the gas-phase dissociative ionization e⁻ + AgI → Ag + I⁺ + 2 e⁻ by ωB97M-V//ωB97X-D3(BJ) (remark: not checked against measurements; includes a large, rough spin-orbit shift) -> thermochemical threshold energy at 0 K 12.78 eV
uncovered monoclinic ZrO2 (-111), ligand transfer O* + SO2Cl2 → O-SO2Cl* + Cl*, which hands Cl to a top Zr atom (originally bonded to 6 O), cell area 1.33 nm² by RPBE//r2SCAN+rVV10 (remark: not checked against measurements) -> activation barrier (from the adsorbed state) 0.56 eV, transition-state energy (relative to the separated reactants) 0.83 eV, reverse barrier 2.27 eV, overall barrier (largest rise from any state to a later one) 0.83 eV
gas-phase dissociation ZrCl(NMe2)2⁻ → ZrCl(NMe2) + NMe2⁻ by ωB97M-V//ωB97X-D3(BJ) (remark: not checked against measurements; a ground state's spin is unsure) -> dissociation energy at 0 K 3.97 eV
pristine TiN(100), reaction Ru(chd)(CO)3 → Ru(chd)(CO)2* + CO* (Ru(chd)(CO)3 = tricarbonyl(1,3-cyclohexadiene)ruthenium) at a full inhibitor layer of butanal (bound by butanal → C4H7O* + ½ H2; 5.6 per nm²), 1.78 nm² periodic slab, gas held at 10 Pa by transition-state theory on r2SCAN+rVV10 (remark: not checked against measurements; a structure isn't fully relaxed; from a constrained structure, not a true saddle; its electronic state is in doubt; with estimated vibrations) -> log10 of the prefactor of the reaction from the adsorbed state in s⁻¹ (250 °C) 11.3, log10 of the rate constant of the reaction from the adsorbed state in s⁻¹ (250 °C) -39.9
amorphous HfO2 with 6.7 OH per nm², Mg atom (bonded to 6 C, and to 2 O of the surface) of intact adsorbed MgCp2, coverage 0.84 per nm² by HSE06 ΔSCF on r2SCAN+rVV10 geometries (remark: not checked against measurements; one small patch, and a learned potential made the glass; partly dissociated, with a bond stretched by over 18%) -> core-level Mg 2p3/2 binding-energy shift (relative to Mg bonded to 10 C in gaseous MgCp2) -1.96 eV
amorphous In-Ga-Zn-O (In:Ga:Zn = 1:3:2), Ga atom (bonded to 4 O; 2.73 Å from the defect) at interstitial H (charge -1; as a hydroxyl; nearest metals Zn at 2.6 Å, Ga at 2.6 Å, Ga at 2.7 Å, In at 3.3 Å and In at 3.3 Å) by r2SCAN (remark: not checked against measurements; a learned potential made the glass; metals trap two of the electrons, and in HSE06 such forms are almost never as stable as charge +1; without the cell's charged background, about 0.2 eV higher per unit of positive charge; with the core hole its sign may differ) -> initial-state Ga 1s binding-energy shift (relative to its element's mean in the defect-free film) 0.13 eV, initial-state Ga 1s binding-energy shift (relative to the same atom without the defect) 0.21 eV
MoO2Cl2 adsorbed on the (110) facet of Mo5Si3 with Si as the terminating layer by detailed balance with unit sticking on r2SCAN+rVV10//rev-vdW-DF2 (remark: the same calculation in rev-vdW-DF2 missed its lab check on binding energies) -> log10 of the desorption rate constant in s⁻¹ (200 °C) -12.3, log10 of the desorption rate constant in s⁻¹ (300 °C) -6.9, log10 of the desorption rate constant in s⁻¹ (400 °C) -3.1
GaAs (gallium(III) arsenide) [F-43m], ordered substitutional alloy with C occupying 1/8 of the As sites, Ga8As7C (F-43m), uncharged cell by PBEsol -> mean lattice constant a (of the host's cell) 5.518 Å
low-density amorphous InGaZnO4 (4.75 g/cm³), Zn atom (bonded to 4 O; 3.50 Å from the defect) at interstitial H (charge -1; as a hydroxyl; nearest metals Zn at 2.6 Å, Zn at 2.6 Å, In at 2.7 Å, Ga at 2.8 Å and Ga at 3.1 Å) by LAK on r2SCAN geometries (remark: such values missed their lab check; a learned potential made the glass; metals trap two of the electrons, and in HSE06 such forms are almost never as stable as charge +1) -> quadrupole coupling C_Q of ⁶⁷Zn 25.8 MHz
Ti(CH3)Cl3* + H* → Ti(CH3)Cl2* + HCl* over the Al-terminated γ-TiAl (110) surface by RPBE//rev-vdW-DF2 (remark: this method puts whole depositions too far uphill; may include the slab's own magnetism) -> reaction energy (each species adsorbed separately) 1.74 eV
Si₂Ge≡Si• centre near the HfO2/SiO2/Si0.75Ge0.25(001) interface, Si0.75Ge0.25 pseudomorphically strained to Si, 0.4 Å into the Si0.75Ge0.25 from interface 1, the upper (001) face of Si0.75Ge0.25 against SiO2, total charge 0, reaction: Si• + H2 → Si-H + H by RPBE (remark: one path at one site in one model; the released atom ends up bonded, not free; a higher saddle may be missing; the same calculation in HSE06 missed its lab check) -> forward barrier 1.43 eV
Mo(110) with half a monolayer of O adsorbed at three-fold hollows in a (2×1) pattern, N atom (in C2H6N; bonded to 2 C, and to 2 Mo of the surface) of the adsorbed product of the step SiMe3(NMe2) → SiMe3* + NMe2*, coverage = 0.89/nm2 by PBEsol ΔSCF on r2SCAN+rVV10 geometries (remark: its lab check passed, but had no case like this; the product may have lower forms) -> core-level N 1s binding energy (from the Fermi level, calibrated to one measured line) 398.45 eV